crystal, case, theory, remark, log10(R_Ru(0001)/R_Ta2O5) for uptake at 150 °C, log10(R_Ru(0001)/R_Ta2O5) for uptake at 250 °C
clean Ru(0001) surface versus an a-Ta2O5 surface with 4.7 OH groups per nm², "initial uptake of tricarbonyl(trimethylenemethane)ruthenium after the inhibitor trimethoxy(propyl)silane (100 Pa; a full layer wherever it stays), precursor pressure at the surface 10 Pa", transition-state theory on r2SCAN+rVV10 (no better than guessing on published processes), "this method missed its lab check on sticking probabilities; first steps on ideal surfaces, not a film's selectivity; one patch of a glass that a learned potential made; the slab has a lower form; this approach missed its lab check on selectivity; uptake on Ru(0001) may be too high; uptake on Ta2O5 may be too high", 7.8, 6.9